Simulation summary

Q: What does r2SCAN give for Mo$_{3}$B$_{4}$ (Immm) (lattice fixed to that of Ta$_{3}$B$_{4}$)?
A: The DOS near E$_{F}$ (about ±0.2 eV) is 0.482 states/eV per atom.

Q: What does r2SCAN give for In3GaAsP3 (R3m) (remark: doubtful)?
A: The κ$_{L}$ along the c axis at 300 K is 17.52 W/(m·K).

Task: estimate the MACE-MPA-0 (machine-learned potential) result for Pb$_{7}$STe$_{6}$ (R$\bar{3}$m).
Answer: V/N 34.2 Å^3/atom

Q: What does PBEsol+DMFT give for L12 CrPt$_{3}$ (+2.25% (110) biaxial strain, out-of-plane dimension fixed)?
A: The maximum PM-phase persistent d-shell moment is 3.758 μ_B and the largest instantaneous d-shell magnetic moment is 3.951 μ_B.

Q: What does BEEF-vdW give for Al$_{6}$P$_{5}$As (C222) (+0.8% [010] uniaxial strain)?
A: The total energy per atom referenced to zero strain is 0.364 meV/atom and the tension-positive uniaxial stress is 0.699 GPa.

Task: estimate the SG4 result for InB4NP4 (R3m).
Answer: V/N 12.3 Å^3/atom

Task: estimate the PET-MAD-S 1.6 (machine-learned potential) result for Ca$_{2}$InCuP$_{2}$ (P$\bar{6}$m2).
Answer: E$_{f}$ -0.61 eV atom⁻¹

Q: What does PET-MAD-S 1.6+D3(BJ) (machine-learned potential) give for Li$_{3}$PTeSe$_{3}$ (Cm) (+1.5% (100) biaxial strain)?
A: The V/N is 24.1 Å^3/atom.

Task: estimate the HSE06 result for CaPt$_{3}$Ga$_{4}$ (P4/mmm).
Answer: E$_{f}$ -0.82 eV atom⁻¹

Q: What does PBEsol give for MgCd$_{2}$SSe$_{2}$ (P3m1)?
A: The E$_{f}$ is -0.76 eV atom⁻¹.

Task: estimate the AM05 result for LiAgCl$_{2}$ (P$\bar{4}$m2).
Answer: elastic stiffness c13 24.68 GPa, elastic stiffness c33 29.80 GPa, elastic stiffness c44 9.72 GPa, Poisson's ratio (Hill) 0.396, longitudinal sound velocity v$_{l}$ (polycrystalline) 3.241 km/s and polycrystalline transverse sound velocity 1.347 km/s

Task: estimate the LDA result for Mo$_{4}$S$_{7}$Te (R3m).
Answer: DOS near E$_{F}$ (about ±0.4 eV) 0.566 states/eV per atom